{"compound": "cyclo[CCHCHCHCH] adsorbed on Al-terminated γ-TiAl(110)", "method": "rev-vdW-DF2", "nearest surface Al distance from adsorbate C [angstrom]": 2.07, "nearest surface Ti distance from adsorbate C [angstrom]": 2.32, "nearest surface Ti distance from adsorbate H [angstrom]": 1.92, "maximum C-C bond length within the adsorbate [angstrom]": 1.52, "longest intra-adsorbate C-H bond length [angstrom]": 1.19}
{"compound": "CH3N(CH3)CCH adsorbed on Al/Ni-terminated NiAl(110)", "method": "rev-vdW-DF2", "nearest surface Al distance from adsorbate C [angstrom]": 2.02, "nearest surface Ni distance from adsorbate C [angstrom]": 2.06, "C–C bond distance in the adsorbate [angstrom]": 1.43, "longest intra-adsorbate C-N bond length [angstrom]": 1.46}
{"compound": "surface-bound CH3C on aluminum-terminated Al3Ti(110)", "method": "rev-vdW-DF2", "nearest surface Al distance from adsorbate C [angstrom]": 2.00, "nearest surface Ti distance from adsorbate C [angstrom]": 2.07, "C–C bond distance in the adsorbate [angstrom]": 1.53, "longest intra-adsorbate C-H bond length [angstrom]": 1.11}
{"compound": "cyclo[C(CH)CCHCHCH] adsorbed on Al/Sc-terminated Al3Sc(111)", "method": "rev-vdW-DF2", "nearest surface Al distance from adsorbate C [angstrom]": 2.04, "nearest surface Sc distance from adsorbate C [angstrom]": 2.25, "nearest surface Sc distance from adsorbate H [angstrom]": 2.22, "maximum C-C bond length within the adsorbate [angstrom]": 1.48}
{"compound": "HCO adsorbed on Al-terminated Al3Ta(110)", "method": "rev-vdW-DF2", "nearest surface Al distance from adsorbate C [angstrom]": 2.08, "nearest surface Ta distance from adsorbate C [angstrom]": 2.14, "nearest surface Al distance from adsorbate O [angstrom]": 1.87, "intramolecular C–H bond length of the adsorbed species [angstrom]": 1.10, "intramolecular C–O bond length of the adsorbed species [angstrom]": 1.50}
{"compound": "cyclo[CCHCHCHCHCH] adsorbed on Al-terminated RuAl(100) precovered with 7.4 Al per nm²", "system": "surface cell area 1.07 nm²", "method": "rev-vdW-DF2", "nearest surface Al distance from adsorbate C [angstrom]": 2.00, "maximum C-C bond length within the adsorbate [angstrom]": 1.41}
{"compound": "Al(CH3)3 adsorbed on Al-terminated θ-CuAl2(001) precovered with 2.2 hfac per nm²", "system": "1.83 nm² cell, hfac: hexafluoroacetylacetonate", "method": "rev-vdW-DF2", "remark": "the layer rearranges into a lower form than its reference; the search may have missed a lower arrangement of the layer", "nearest surface Al distance from adsorbate C [angstrom]": 2.54, "longest intra-adsorbate Al-C bond length [angstrom]": 2.02}